Simulation summary

compound  symmetry  method  result  measured
monoclinic PtMnS₄  P2/m  r²SCAN+rVV10  shear modulus (Hill average) 26.38 GPa; Young's modulus (Hill average) 65.06 GPa; largest spin moment on one atom 3.204 μB; Poisson's ratio (Hill average) 0.233  -
Ti2PtCuAl2  P-6m2  PET-OMAD-S (machine-learned potential)  shear modulus (Hill average) 52.88 GPa; Young's modulus (Hill average) 141.5 GPa; elastic constant C11 255.6 GPa; elastic constant C12 122.1 GPa; elastic constant C13 98.33 GPa; elastic constant C33 184.6 GPa  -
monoclinic GaAl₂InP₃Sb  Pm  DFT (PBEsol)  shear modulus (Hill average) 36.51 GPa; Young's modulus (Hill average) 93.18 GPa; highest zone-centre vibration of the computed cell 427.8 cm⁻¹; energy of mixing from InGa3P3Sb and InAl3P3Sb in the Pm structure 2.322 meV/atom; Poisson's ratio (Hill average) 0.276; Vickers hardness (empirical estimate) 5.513 GPa  -
WNi3  I4/mmm  MEAM (force field)  shear modulus (Hill average) 95.05 GPa; Young's modulus (Hill average) 259.3 GPa; elastic constant C11 375.9 GPa; elastic constant C12 319.7 GPa; elastic constant C13 259.5 GPa; elastic constant C33 431.5 GPa  -
tetragonal YMgGe  I4/mmm  PET-OMAD-S (machine-learned potential)  shear modulus (Hill average) 47.18 GPa; Young's modulus (Hill average) 114.2 GPa; elastic constant C11 116.1 GPa; elastic constant C12 60.24 GPa; elastic constant C13 23.13 GPa; elastic constant C33 146.3 GPa  -
monoclinic Au₆La  C2/c  SevenNet-0 (machine-learned potential)  shear modulus (Hill average) 11.52 GPa; Young's modulus (Hill average) 33.35 GPa; Poisson's ratio (Hill average) 0.447; longitudinal speed of sound in a polycrystal 2.825 km/s; transverse speed of sound in a polycrystal 0.872 km/s; elastic Debye temperature 107.7 K  -
monoclinic AgNiSe₃  C2/m  MACE-MPA-0 (machine-learned potential)  shear modulus (Hill average) 15.45 GPa; Young's modulus (Hill average) 43.22 GPa; Poisson's ratio (Hill average) 0.399; longitudinal speed of sound in a polycrystal 3.741 km/s; transverse speed of sound in a polycrystal 1.537 km/s; elastic Debye temperature 189.3 K  -
NaLi3Ru4O8  C2/m  MACE-MPA-0 (machine-learned potential)  shear modulus (Hill average) 65.34 GPa; Young's modulus (Hill average) 172.4 GPa; highest zone-centre vibration of the computed cell 513.7 cm⁻¹; energy of mixing from LiRuO2 and NaRuO2 in the Pnnm structure 12.83 meV/atom; Poisson's ratio (Hill average) 0.319; longitudinal speed of sound in a polycrystal 6.291 km/s  -
K6H4ClF  C2/m  DFT (r2SCAN)  shear modulus (Hill average) 11.11 GPa; Young's modulus (Hill average) 27.23 GPa; energy of mixing from K3H2F and K3H2Cl in the P-3m1 structure 14.69 meV/atom; Poisson's ratio (Hill average) 0.225; longitudinal speed of sound in a polycrystal 4.261 km/s; transverse speed of sound in a polycrystal 2.538 km/s  -
Sc2Mn3Ge  P63/mmc  MACE-MPA-0 (machine-learned potential)  shear modulus (Hill average) 47.17 GPa; Young's modulus (Hill average) 125.6 GPa; elastic constant C11 177.2 GPa; elastic constant C12 106.7 GPa; elastic constant C13 75.36 GPa; elastic constant C33 249.1 GPa  -
Ga3AlAs2Sb2  Cm  SevenNet-l3i5 (machine-learned potential)  shear modulus (Hill average) 22.63 GPa; Young's modulus (Hill average) 58.85 GPa; Poisson's ratio (Hill average) 0.300; Vickers hardness (empirical estimate) 3.417 GPa; longitudinal speed of sound in a polycrystal 4.036 km/s; transverse speed of sound in a polycrystal 2.157 km/s  -
monoclinic GaAl₃Ru₂  C2  PET-OMat-S+D3(BJ) (machine-learned potential)  shear modulus (Hill average) 95.89 GPa; Young's modulus (Hill average) 243.6 GPa; highest zone-centre vibration of the computed cell 452.4 cm⁻¹; energy of mixing from RuAl2 and RuGa2 in the Fddd structure -4.333 meV/atom; Poisson's ratio (Hill average) 0.270; longitudinal speed of sound in a polycrystal 6.534 km/s  -
monoclinic Mo₃W₂S₆Se₄  Cm  MACE-MPA-0+D3(BJ) (machine-learned potential)  shear modulus (Hill average) 45.44 GPa; Young's modulus (Hill average) 112.4 GPa; Poisson's ratio (Hill average) 0.237  -
orthorhombic Ru₂FeSc₃Si₃  Amm2  PET-OMat-S (machine-learned potential)  shear modulus (Hill average) 78.19 GPa; Young's modulus (Hill average) 198.3 GPa; highest zone-centre vibration of the computed cell 417.2 cm⁻¹; Poisson's ratio (Hill average) 0.268; longitudinal speed of sound in a polycrystal 6.547 km/s; transverse speed of sound in a polycrystal 3.685 km/s  -
Sr6Hg4SnGe3  C2  PET-MAD-S 1.6 (machine-learned potential)  shear modulus (Hill average) 21.30 GPa; Young's modulus (Hill average) 53.71 GPa; highest zone-centre vibration of the computed cell 164.9 cm⁻¹; energy of mixing from Sr3Hg2Sn2 and Sr3Hg2Ge2 in the Immm structure 5.599 meV/atom; Poisson's ratio (Hill average) 0.261; longitudinal speed of sound in a polycrystal 3.182 km/s  -
rhombohedral BeNaKGeCl₆  R3  DFT (PBEsol)  shear modulus (Hill average) 4.43 GPa; Young's modulus (Hill average) 11.95 GPa; elastic constant C11 23.08 GPa; elastic constant C12 12.51 GPa; elastic constant C13 10.03 GPa; elastic constant C33 13.60 GPa  -
rhombohedral BiSc₂Se  R3m  PET-OMAD-S (machine-learned potential)  shear modulus (Hill average) 31.44 GPa; Young's modulus (Hill average) 82.57 GPa; elastic constant C11 100.5 GPa; elastic constant C12 43.39 GPa; elastic constant C13 69.85 GPa; elastic constant C33 111.9 GPa  -
Rh4As4Te3Se  R3  PET-OMAD-S (machine-learned potential)  shear modulus (Hill average) 68.20 GPa; Young's modulus (Hill average) 173.6 GPa; highest zone-centre vibration of the computed cell 252.8 cm⁻¹; energy of mixing from RhAsTe and RhAsSe in the P213 structure 16.08 meV/atom; Poisson's ratio (Hill average) 0.272; longitudinal speed of sound in a polycrystal 5.052 km/s  -
ZnCd5Se3TeS2  Pm  Stillinger-Weber (force field)  shear modulus (Hill average) 31.38 GPa; Young's modulus (Hill average) 79.55 GPa; highest zone-centre vibration of the computed cell 398.5 cm⁻¹; energy of mixing from ZnCd5Se3Te3 and ZnCd5Se3S3 in the Pm structure 14.77 meV/atom; Poisson's ratio (Hill average) 0.267; longitudinal speed of sound in a polycrystal 4.254 km/s  -
tetragonal La₂Y₂Sb₃Bi  I4/mmm  MACE-MPA-0 (machine-learned potential)  shear modulus (Hill average) 31.28 GPa; Young's modulus (Hill average) 78.21 GPa; elastic constant C11 125.0 GPa; elastic constant C12 14.41 GPa; elastic constant C13 15.34 GPa; elastic constant C33 129.3 GPa  -
tetragonal Al₂GaP₂As  I4̄m2  DFT (PBEsol)  shear modulus (Hill average) 45.41 GPa; Young's modulus (Hill average) 114.8 GPa; elastic constant C11 150.9 GPa; elastic constant C12 32.08 GPa  -
monoclinic Pd₈PtAs₂  C2/m  MACE-MPA-0 (machine-learned potential)  shear modulus (Hill average) 31.87 GPa; Young's modulus (Hill average) 89.12 GPa; Poisson's ratio (Hill average) 0.398; longitudinal speed of sound in a polycrystal 4.044 km/s; transverse speed of sound in a polycrystal 1.663 km/s; elastic Debye temperature 223.9 K  -
davemaoite (CaSiO₃)  Pm3̄m  DFT (r2SCAN)  shear modulus (Hill average) 170.8 GPa; Young's modulus (Hill average) 415.4 GPa; elastic constant C11 391.1 GPa; elastic constant C12 169.9 GPa; elastic constant C44 228.6 GPa; Poisson's ratio (Hill average) 0.216  -
monoclinic Cu₈La₄As₅P  C2  PET-OMat-S (machine-learned potential)  shear modulus (Hill average) 28.80 GPa; Young's modulus (Hill average) 77.19 GPa; highest zone-centre vibration of the computed cell 303.9 cm⁻¹; energy of mixing from La2Cu4P3 and La2Cu4As3 in the I-4m2 structure 5.408 meV/atom; Poisson's ratio (Hill average) 0.340; longitudinal speed of sound in a polycrystal 4.117 km/s  -
tetragonal Sn₄NbTa  I422  PET-OMat-S (machine-learned potential)  shear modulus (Hill average) 46.96 GPa; Young's modulus (Hill average) 119.5 GPa; energy of mixing from TaSn2 and NbSn2 in the I4/mcm structure 2.440 meV/atom; Poisson's ratio (Hill average) 0.272; longitudinal speed of sound in a polycrystal 4.071 km/s; transverse speed of sound in a polycrystal 2.279 km/s  -
tetragonal Zn₄AgAu₅  P4/mmm  PET-MAD-S 1.6 (machine-learned potential)  shear modulus (Hill average) 16.50 GPa; Young's modulus (Hill average) 47.00 GPa; elastic constant C11 108.4 GPa; elastic constant C12 100.0 GPa; elastic constant C13 102.3 GPa; elastic constant C33 107.8 GPa  -
tetragonal NiMoSrP₂  I4̄m2  PET-OMat-S (machine-learned potential)  shear modulus (Hill average) 36.78 GPa; Young's modulus (Hill average) 95.81 GPa; elastic constant C11 141.6 GPa; elastic constant C12 90.75 GPa; elastic constant C13 50.68 GPa; elastic constant C33 94.46 GPa  -
orthorhombic Sn₆SiGe₃  Imm2  PET-OMAD-S (machine-learned potential)  shear modulus (Hill average) 21.29 GPa; Young's modulus (Hill average) 55.72 GPa; highest zone-centre vibration of the computed cell 323.7 cm⁻¹; energy of mixing from Sn3Si2 and Sn3Ge2 in the Imma structure 1.955 meV/atom; Poisson's ratio (Hill average) 0.309; Vickers hardness (empirical estimate) 3.215 GPa  -
WRh3  I4/mmm  MACE-MPA-0 (machine-learned potential)  shear modulus (Hill average) 162.4 GPa; Young's modulus (Hill average) 414.8 GPa; elastic constant C11 468.2 GPa; elastic constant C12 238.0 GPa; elastic constant C13 222.3 GPa; elastic constant C33 489.5 GPa  -
rhombohedral W₄MoAl₂  R3̄m  EAM (force field)  shear modulus (Hill average) 86.64 GPa; Young's modulus (Hill average) 227.7 GPa; elastic constant C11 329.5 GPa; elastic constant C12 145.3 GPa; elastic constant C13 137.0 GPa; elastic constant C33 336.7 GPa  -
tetragonal MoCaO₄  P4/nbm  DFT (PBEsol)  shear modulus (Hill average) 32.19 GPa; Young's modulus (Hill average) 85.52 GPa; elastic constant C11 124.0 GPa; elastic constant C12 38.11 GPa; elastic constant C13 68.85 GPa; elastic constant C33 176.0 GPa  MoCaO4 (I41/a): Young's modulus 103 GPa; MoCaO4 (tetragonal, I41/a): shear modulus 40 GPa (single crystal, 298 K, Hill average of single-crystal constants, adiabatic, ultrasonic pulse)
trigonal FeRaLiF₆  P312  DFT (PBEsol)  shear modulus (Hill average) 19.60 GPa; Young's modulus (Hill average) 51.72 GPa; elastic constant C11 73.73 GPa; elastic constant C12 33.97 GPa; elastic constant C13 34.27 GPa; elastic constant C33 77.04 GPa  -